Within r2SCAN+rVV10, the reaction Mo(NMe2)4 → Mo(NMe2)3* + NMe2* (Mo(NMe2)4 = tetrakis(dimethylamido)molybdenum) on Pt (111), bare (1.07 nm² periodic slab model) (remark: crowded by its periodic images; its electronic state is in doubt; other bonds change too) is found to have a Bader charge of the reacting Pt atom at the transition state of 0.19 e, a Bader charge of the reacting Mo atom at the transition state of 1.89 e and a Bader charge of the reacting N atom at the transition state of -0.97 e.